| Compound | Symmetry | System | Method | Remark | Result |
|---|---|---|---|---|---|
| wurtzite ZnO | P63mc | Os on Zn's site, net spin 1 μB at charge +3 and 0 μB at charge +2 | r2SCAN | this method missed its lab check | (+3/+2) level relative to the valence band maximum 0.28 eV; (+3/+2) level's depth below the conduction band minimum 0.98 eV |
| non-crystalline In-Ga oxide of metal composition In:Ga = 2:1 | - | O atom (bonded to 1 In and 2 Ga; 3.16 Å from the defect) at an O vacancy (charge +2; the missing O was bonded to 2 In and 1 Ga; nearest metals Ga at 2.1 Å, In at 2.3 Å, In at 2.4 Å, In at 3.4 Å and In at 3.6 Å) | LAK on r2SCAN geometries | such values missed their lab check; a learned potential made the glass | ¹⁷O QCC (C_Q) 5.68 MHz |
| Al2Sc | Fd-3m, no. 227 | free-standing (110) slab, 1.69 nm thick,, 13-atomic-layer slab with two Al-terminated surfaces | r2SCAN | not checked against measurements | excess energy with respect to bulk at 0 K with metallic aluminum as the reference for surplus atoms 0.191 eV per atom; excess energy normalised by nominal surface area (T = 0 K, extra atoms referred to aluminum metal) 1.44 J m⁻² |
| InGaZnO4 (amorphous, low density, 5.53 g/cm³) | - | hydroxyl's O at interstitial H (charge +1) | r2SCAN with half a core hole | such values missed their lab check; a learned potential made the glass; some sites aren't minima in HSE06; some sites include a lasting rearrangement of the glass | 37-site average of the O K-shell photoabsorption threshold Eth (0.25 Mb crossing, 1 eV smearing, calibrated to the experimental ZnO peak position) 533.65 eV; min E_onset of the O K edge (37 sites, σ_abs = 0.25 Mb, broadening 1 eV, aligned to exp. ZnO peak) 532.45 eV; 37-site maximum of the O K-shell photoabsorption threshold Eth (0.25 Mb crossing, 1 eV smearing, calibrated to the experimental ZnO peak position) 534.97 eV; variability (1 SD) of the O K-edge absorption threshold across 37 sites 0.66 eV; mean E_onset at the O K edge (7 sites bonded to 1 Ga + 2 Zn, threshold 0.25 Mb, broadening 1 eV, calibrated to expt. ZnO peak) 534.55 eV; 6-site average of the K-shell photoabsorption threshold Eth of O in 2-fold In coordination (0.25 Mb crossing, 1 eV smearing, calibrated to the experimental ZnO peak position) 533.09 eV |
| free-standing (0001) film of 4 cation layers cut from hexagonal (P-3m1) La2O3 | - | hkl for a 3.9 × 3.9 × 6.1 Å cell, 2×2 in-plane cell, +5 HF per face per 53 Å² | one-shot HSE06 on r2SCAN+rVV10 orbitals and geometries | not checked against measurements; the film left that phase as it relaxed, and what it became depends on the search; the phase may yet survive in DFT | surface excess energy per unit area relative to the parent crystal and gaseous HF at 0 K, averaged over both sides -2.104 J m⁻²; energy referenced to the hexagonal bulk (P-3m1) and free HF at 0 K -877.2 meV per cation; ΔE_ads per HF vs. the bare slab (exothermic if negative) -1.885 eV |
| cubic boron nitride | - | zinc at an interstitial site, neutral charge state | PBEsol (partly with r2SCAN force constants) + T-matrix and Boltzmann transport | the same calculation in r2SCAN missed its lab check; from a small supercell, whose images affect the defect strongly | defect density threshold for 10% suppression of κph at T = 300 K 1.4e+18 per cm³; defect density threshold for 50% suppression of κph at T = 300 K 2.3e+19 per cm³ |
| amorphous multicomponent oxide with In, Ga and Zn cations in a mole ratio of 3:2:1 | - | O atom (bonded to 3 In and 1 Ga; 3.24 Å from the defect) at an O vacancy (charge +2; the missing O was bonded to 3 In; nearest metals In at 2.0 Å, In at 2.3 Å, In at 2.4 Å, Ga at 3.1 Å and Ga at 3.4 Å) | LAK on r2SCAN geometries | such values missed their lab check; a learned potential made the glass | ¹⁷O QCC (C_Q) 4.98 MHz |
| NH3-promoted hydrolytic Ge-H bond rupture in the GeH2(GeH3)-H germanium cluster in water | - | 3 extra explicit H2O, [etchant] = 1 M, direct route, no adduct | ωB97M-V/SMD//B3LYP-D4 | this method missed its lab check; the change with temperature is unreliable; ωB97M-V's barriers for Ge and SiGe are far above those from measured etch rates | Gibbs free energy of activation ΔG‡ at 80 °C for the greatest climb from the reactants or any previously reached minimum 159.2 kJ mol⁻¹; base-10 logarithm of the per-bond Eyring rate in s⁻¹ at 80 °C and an etchant concentration of 1 mol L⁻¹ -10.7 |
| Si–Si bond cleavage in the silicon cluster model SiH3-SiH3 by HF2⁻ in aqueous solution | - | 4 added explicit waters, c(etchant) = 1 mol/L, along the associative path | ωB97M-V/C-PCM//B3LYP-D4 | this method missed its lab check; the change with temperature is unreliable | base-10 logarithm of the per-bond Eyring rate in s⁻¹ at 80 °C and an etchant concentration of 1 mol L⁻¹ -2.7 |
| ZrN | Fm-3m | O trapped at a vacancy of N, O next to 6 Zr, including the vacancy's formation, O taken from H2O with release of H2, removed N referred to the pure element | PBEsol on rescaled r2SCAN geometries | not checked against measurements | heat of solution without zero-point correction 1.25 eV; solution energy including r2SCAN zero-point energy 1.02 eV |
| β-Si3N4(0001) terminated with 6.0 NH2 and 6.0 NH groups per nm² | - | reaction Al-N-H* + Ti(NMe2)4 → Al-N-Ti(NMe2)3* + HNMe2 (next cycle's ligand exchange; following N-H* + AlMe3 → N-AlMe2* + CH4 and then N-AlMe2* + NH3 → N-AlMe(NH2)* + CH4 and then N-AlMe(NH2)* + NH3 → N-Al(NH2)2* + CH4; the grafted Al is bonded to one N and two NH2 of the surface), slab area 1.50 nm² per cell | r2SCAN+rVV10 | - | zero-point energy correction to the activation barrier from the adsorbed state -0.10 eV; ΔE_ZPE of the TS, referenced to infinitely separated reactants -0.09 eV; ΔZPE of adsorption prior to reaction 0.01 eV; ZPE contribution to ΔE_rxn (separated products relative to separated reactants) 0.01 eV |
| bare Mo(110) | - | band of the C-H stretch of CH bonded to two C and two Mo (the higher in wavenumber of 2 such; one mode per cell) at the reacting site after the step aniline → NHPh* + H* (aniline dissociates at a bond to H), 1.1 nm² cell | PBEsol | the product may have lower forms | avg. bond length (stretching bonds) 1.098 Å |
| CH3 on the (111) surface of rhodium precovered with 11.9 fluorine atoms per nm² | - | cell cross-section 1.01 nm^2 | r2SCAN+rVV10//rev-vdW-DF2 | the same calculation in rev-vdW-DF2 missed its lab check on clean surfaces; the slab's lower magnetic state isn't used | binding energy to the surface (negative if bound) -1.75 eV; weakening of adsorption relative to the clean surface (positive if weaker) 0.38 eV |
| reconstructed amorphous SiO2 with free OH after addition of HCl at 2.8 per nm² | - | recoil ejection of H2O from the surface, kick to the intact H2O along the outward normal, no covalent anchoring, O sitting 0.83 Å lower than the highest atom, cell area 1.45 nm², 0 K | r2SCAN | not checked against measurements; a learned potential made the glass | frozen-geometry removal energy E_rem of neutral H2O 1.00 eV |
| wurtzite aluminum nitride | P63mc, no. 186 | boron at the aluminum position adjacent to lithium at the aluminum position, charge -1, spin 1/2, about C1 symmetry, nucleus: Al with 4 N at 1.87 to 1.95 Å, 1.95 Å from the atom with the most spin | PBEsol on HSE06 geometries | - | ²⁷Al CQ 4.87 MHz; ∫(ρ↑ − ρ↓) dV over the atom's Voronoi cell 0.000 electrons |
| H_i in a-Ga-Zn-O (Ga:Zn = 1:5) | - | realization no. 2 of the 150-atom cell, electron chemical potential at the CBM, atomic reference ½H2 | HSE06 (relaxed in HSE06) | a learned potential made the glass; not checked against measurements | site-minimum formation energy, charge +1 -1.22 eV |